First-principles data

*CH3CH2C(O)CHCCC + *O → *CH3CHC(O)CHCCC + *OH on Ir(211)
functional: harmonic transition-state theory on rev-vdW-DF2
remark: this method missed its lab check on barriers
log10 of the forward rate constant in site⁻¹ s⁻¹ at 200 °C and unit coverages: -2.8
log10 of the forward rate constant in site⁻¹ s⁻¹ at 300 °C and unit coverages: -0.1
log10 of the forward rate constant in site⁻¹ s⁻¹ at 400 °C and unit coverages: 1.8
log10 of the reverse rate constant in s⁻¹ at 300 °C, per site at unit coverages: -1.7

splitting of chemisorbed SiHCl3 into adsorbed SiHCl2 and a chlorine adatom on Si-terminated CoSi2(111)
functional: harmonic transition-state theory on optB88-vdW//rev-vdW-DF2
remark: the same calculation in rev-vdW-DF2 missed its lab check on barriers
log₁₀ of the forward rate constant kf (s⁻¹) at 200 °C: 0.6
log₁₀ of the forward rate constant kf (s⁻¹) at 300 °C: 2.7
log₁₀ of the forward rate constant kf (s⁻¹) at 400 °C: 4.1
log10 of the reverse rate constant in s⁻¹ at 300 °C, per site at unit coverages: -2.1
log10 of the reaction probability per incident gas molecule at 300 °C: -9.2

surface reaction CH2NCH(ads) → CH2NC(ads) + H(ads) on the Mo/N-terminated (001) plane of β-Mo2N
functional: harmonic transition-state theory on rev-vdW-DF2
remark: this method missed its lab check on barriers; the program warned about an electronic state
log₁₀ of the forward rate constant kf (s⁻¹) at 200 °C: 8.1
log₁₀ of the forward rate constant kf (s⁻¹) at 300 °C: 9.0
log₁₀ of the forward rate constant kf (s⁻¹) at 400 °C: 9.6
log10 of the reverse rate constant in s⁻¹ at 300 °C, per site at unit coverages: 8.6

surface reaction SiH2Cl_ads → SiH2_ads + Cl_ads on tetragonal MoSi2(110) terminated by both Mo and Si atoms
functional: harmonic transition-state theory on r²SCAN+rVV10//rev-vdW-DF2
remark: the same calculation in rev-vdW-DF2 missed its lab check on barriers
log₁₀ of the forward rate constant kf (s⁻¹) at 200 °C: 11.8
log₁₀ of the forward rate constant kf (s⁻¹) at 300 °C: 11.9
log₁₀ of the forward rate constant kf (s⁻¹) at 400 °C: 12.0
log10 of the reverse rate constant in s⁻¹ at 300 °C, per site at unit coverages: 6.6